Calculated properties

r²SCAN+D3(BJ)+SOC gives tetragonal SrMgAgSn2 (I-4m2) (-1.5% strain applied along the [001] axis) a N(E) within ~0.2 eV of EF of 0.210 states/eV per atom, a total energy per atom referenced to zero strain of 1.649 meV atom⁻¹ and a tension-positive uniaxial stress of -1.268 GPa.
WC predicts that V6AlZn (Pm-3) has a N(E) within ~0.2 eV of EF of 1.865 states/eV per atom.
r2SCAN predicts that rhombohedral TiVMo2O6 (R3) (biaxial ε∥ = +1.2%, (0001) plane) (remark: doubtful) has a N(E) within ~0.2 eV of EF of 0.180 states/eV per atom, an electron spin polarization in an energy window around EF of -89.58 %, a maximum local spin moment of 1.744 μB, a total energy per atom referenced to zero strain of 1.497 meV atom⁻¹ and an average in-plane stress (σxx + σyy)/2 (tensile > 0) of 2.121 GPa.
optB88-vdW predicts that orthorhombic Y3GaSe2 (Immm) (biaxial ε∥ = +2%, (001) plane) has a N(E) within ~0.2 eV of EF of 0.267 states/eV per atom.
HSE06 gives Zr2GaN (P63/mmc) (on the lattice of Ti2GaN) a N(E) within ~0.2 eV of EF of 0.227 states/eV per atom.
r²SCAN+D3(BJ) predicts that eta-AuSn4 (Ccce) (biaxial ε∥ = +1.6%, (001) plane) has a N(E) within ~0.2 eV of EF of 0.424 states/eV per atom, a total energy per atom referenced to zero strain of 3.883 meV atom⁻¹ and an average in-plane stress (σxx + σyy)/2 (tensile > 0) of 1.530 GPa.
r²SCAN+SOC gives RhNi (P4/mmm) a N(E) within ~0.2 eV of EF of 1.456 states/eV per atom.
HSE06 gives monoclinic La2Fe2Al2C (C2/m) (biaxially strained by +1.6% in the (001) plane, cell otherwise fixed) a N(E) within ~0.2 eV of EF of 0.347 states/eV per atom, a total energy per atom referenced to zero strain of 5.520 meV atom⁻¹ and an average in-plane stress (σxx + σyy)/2 (tensile > 0) of 2.708 GPa.
BLYP gives perovskite-type LaRh3B a N(E) within ~0.2 eV of EF of 0.811 states/eV per atom.
HSE06 predicts that Y2CuZnAs2O2 (P-4m2) (+2.4% biaxial strain in the (110) plane) has a N(E) within ~0.2 eV of EF of 0.149 states/eV per atom, a total energy per atom referenced to zero strain of 9.132 meV atom⁻¹ and an average in-plane stress (σxx + σyy)/2 (tensile > 0) of 3.419 GPa.
optB88-vdW predicts that tetragonal ZrV4Mo3 (P4/mmm) has a N(E) within ~0.2 eV of EF of 1.239 states/eV per atom.
r2SCAN gives V2AlC MAX phase (P63/mmc) a N(E) within ~0.2 eV of EF of 0.544 states/eV per atom.
sX-LDA predicts that NbSi (Cmcm) has a N(E) within ~0.2 eV of EF of 0.471 states/eV per atom and an average band velocity magnitude at EF of 5.886 10⁵ m/s.
mBEEF gives SrZn4Si3 (P4/mmm) a N(E) within ~0.2 eV of EF of 0.211 states/eV per atom.
PBEsol predicts that HfNiSi2 (Pmn21) has a N(E) within ~0.2 eV of EF of 0.278 states/eV per atom, a shear modulus (VRH average) of 72.69 GPa, an aggregate Young's modulus Y (VRH) of 191.1 GPa, a Voigt-Reuss-Hill Poisson ratio ν_VRH of 0.314, a longitudinal wave velocity of the polycrystalline aggregate of 5.513 km/s and a transverse wave speed cT in a polycrystalline solid of 2.869 km/s.
r²SCAN+SOC gives monoclinic Ir3Al5 (P2/m) a N(E) within ~0.2 eV of EF of 0.270 states/eV per atom.
PBEsol gives cubic MnCoTe (F-43m) a N(E) within ~0.2 eV of EF of 0.415 states/eV per atom, an average band velocity magnitude at EF of 4.648 10⁵ m/s, an electron spin polarization in an energy window around EF of 100 % and a maximum local spin moment of 3.448 μB.
r²SCAN+rVV10 predicts that HfMoS3Te (P3m1) (on the lattice of TiMoS3Te) has a N(E) within ~0.2 eV of EF of 0.280 states/eV per atom.
r²SCAN+D4 gives monoclinic GaAl3N3As (Pm) a N(E) within ~0.2 eV of EF of 0.043 states/eV per atom.
PBEsol predicts that YAgZn2 (Fm-3m) has a N(E) within ~0.2 eV of EF of 0.354 states/eV per atom, an average band velocity magnitude at EF of 6.337 10⁵ m/s, a shear modulus (VRH average) of 31.71 GPa, an aggregate Young's modulus Y (VRH) of 84.86 GPa, a directionally averaged bare plasma frequency of 4.699 eV and an orientation-averaged ρλ product of 15.09 10⁻¹⁶ Ω m².
r2SCAN gives cubic ScPdCoGa (F-43m) (remark: not the ground state) a N(E) within ~0.2 eV of EF of 0.288 states/eV per atom, an average band velocity magnitude at EF of 6.096 10⁵ m/s, an electron spin polarization in an energy window around EF of 52.90 %, a maximum local spin moment of 1.424 μB, a directionally averaged bare plasma frequency of 4.577 eV and an orientation-averaged ρλ product of 15.96 10⁻¹⁶ Ω m².
LDA gives Y3PdAl3Si2 (P-62m) a N(E) within ~0.2 eV of EF of 0.395 states/eV per atom.
OFR2 gives C49 TiSi2 (Cmcm) (biaxial ε∥ = -2%, (100) plane) a N(E) within ~0.2 eV of EF of 0.261 states/eV per atom, a total energy per atom referenced to zero strain of 9.761 meV atom⁻¹ and an average in-plane stress (σxx + σyy)/2 (tensile > 0) of -5.532 GPa.
PBEsol gives tetragonal TaNbCu3Al3 (P4mm) (biaxial ε∥ = -1.5%, (001) plane) a N(E) within ~0.2 eV of EF of 0.509 states/eV per atom, a total energy per atom referenced to zero strain of 4.498 meV atom⁻¹ and an average in-plane stress (σxx + σyy)/2 (tensile > 0) of -3.404 GPa.